{"formula": "Cs2Se3S2", "sg": "Cmc21", "xc": "r²SCAN+rVV10", "calculated minimum direct band gap [eV]": 1.47}